The (0 1 0) facet of GaRhLa₂ [P2₁/m] (film 3.9 angstroms in thickness) was studied in DFT (r2SCAN), where its average DOS within approximately ±0.2 eV of the Fermi level equals 0.956 states/eV per atom.
Within DFT (r2SCAN), the (1 0 0) facet of Co₂CaB₂N [I4/mmm] (film 5.1 angstroms in thickness) is found to have a specific surface energy of 2.12 J m-2.
Within SOGGA, Bi substituting for Ti in Ti2GaC MAX phase [P63/mmc] (1 in 16) is found to have a substitution energy of 5.11 eV.
Within DFT (r2SCAN), a neutral vacancy on the yttrium sublattice (V(Y)) in CuNi₃Y₂ [P6₃/mmc] (cell size N_atoms = 36) is found to have an average DOS within approximately ±0.4 eV of the Fermi level of 0.591 states/eV per atom.